[DFT (r2SCAN)] hexagonal NiRh₂Mo₃ (P6̄m2, hexagonal): lowest optical phonon at the zone centre (negative if imaginary) = 68.86 cm⁻¹
[SevenNet-l3i5 (machine-learned potential)] TiMnPt2 (I4/mmm): bulk modulus = 173 GPa
[rSCAN] AlSiP (P3m1), -1.5% biaxial strain in the (0001) plane: volume = 20.0 Å³ per atom
[SevenNet-l3i5 (machine-learned potential)] Hf2CuC (P63/mmc): volume = 15.8 Å³ per atom
[DFT (PBEsol)] tetragonal CdSn₄Se₅ (I4, tetragonal), same cell size and shape as Sn₄GeSe₅: density of states within about 0.2 eV of the Fermi level = 0.073 states/eV per atom
[DFT (r2SCAN)] cubic PtNi₄Ti (F4̄3m, cubic): density of states within about 0.2 eV of the Fermi level = 0.921 states/eV per atom
[rSCAN] orthorhombic CuNiRhZr (Pmmm, orthorhombic), +4.5% uniaxial deformation along [001], cell otherwise fixed: density of states within about 0.2 eV of the Fermi level = 0.230 states/eV per atom, mean Fermi velocity = 3.600 10⁵ m/s
[hybrid DFT (HSE06)] tetragonal ordered Cd₀.₅Hg₀.₅Se (I4̄2d, tetragonal): calculated band gap = 0.66 eV
[hybrid DFT (HSE06)] tetragonal CaCsBN₂ (I4̄m2, tetragonal): volume = 24.7 Å³ per atom
[SG4] cubic Ti₃SiC (Pm3̄m, cubic), same cell size and shape as Ti₃GaC: density of states within about 0.2 eV of the Fermi level = 0.994 states/eV per atom
[PET-MAD-S 1.6 (machine-learned potential)] rhombohedral LaNaTe₂ (R3̄m, rhombohedral) (remark: without LO-TO splitting): highest zone-center phonon frequency = 139 cm⁻¹
[DFT (PBEsol)] monoclinic LaNaSeS (C2/m, monoclinic): longitudinal speed of sound in a polycrystal = 3.979 km/s, transverse speed of sound in a polycrystal = 2.287 km/s, elastic Debye temperature = 254.7 K